DFT results

When sodium metavanadate (NaVO<sub>3</sub>) [R3c, no. 161] is calculated with r2SCAN, the electronic dielectric permittivity ε<sub>el</sub> (r2SCAN meta-GGA) is 5.12.
When barium bromate (Ba(BrO<sub>3</sub>)<sub>2</sub>) [Pa-3, no. 205] is calculated with r2SCAN, the electronic dielectric permittivity ε<sub>el</sub> (r2SCAN meta-GGA) is 3.04.
We ran r2SCAN on K5V10O27F [Pm] and found that its electronic dielectric permittivity ε<sub>el</sub> (r2SCAN meta-GGA) is 3.92.
When MgAl2SiN4 [Cmc21] is calculated with r2SCAN, the electronic dielectric permittivity ε<sub>el</sub> (r2SCAN meta-GGA) is 4.16.
When BaLaMgTaN₄ [P2₁/c, no. 14] is calculated with r2SCAN, the electronic dielectric permittivity ε<sub>el</sub> (r2SCAN meta-GGA) is 6.17.
When Be<sub>4</sub>Al<sub>3</sub>Si<sub>5</sub>C<sub>7</sub>N<sub>3</sub> [R3m, no. 160] is calculated with r2SCAN, the electronic dielectric permittivity ε<sub>el</sub> (r2SCAN meta-GGA) is 5.92.
When AlP<sub>3</sub>N<sub>6</sub> [Ia-3, no. 206] is calculated with r2SCAN, the electronic dielectric permittivity ε<sub>el</sub> (r2SCAN meta-GGA) is 6.50.
When CdIn<sub>2</sub>SiN<sub>4</sub> [Pmn2<sub>1</sub>, no. 31] is calculated with r2SCAN, the electronic dielectric permittivity ε<sub>el</sub> (r2SCAN meta-GGA) is 6.14.
We ran r2SCAN on BeAl<sub>5</sub>C<sub>2</sub>N<sub>3</sub> [R3m, no. 160] and found that its electronic dielectric permittivity ε<sub>el</sub> (r2SCAN meta-GGA) is 5.21.
We ran r2SCAN on Mg<sub>2</sub>ZnAs<sub>2</sub> [Fdd2, no. 43] and found that its electronic dielectric permittivity ε<sub>el</sub> (r2SCAN meta-GGA) is 10.24.
When PbSb2O6-type calcium metaantimonate [P-31m, no. 162] is calculated with r2SCAN, the electronic dielectric permittivity ε<sub>el</sub> (r2SCAN meta-GGA) is 3.36.
We ran r2SCAN on silver tricyanomethanide (AgC<sub>4</sub>N<sub>3</sub>) [Ima2, no. 46] and found that its electronic dielectric permittivity ε<sub>el</sub> (r2SCAN meta-GGA) is 3.38.